Task: estimate the GGA-PBEsol result for a (111) slab of CaF2-type NiSi2 (12.4 Å thick film).
Answer: average nearest-neighbor distance ⟨dNN⟩ 2.316 Å, slab thickness between the outermost nuclei 10.70 Å and shortest nearest-neighbor distance 2.297 Å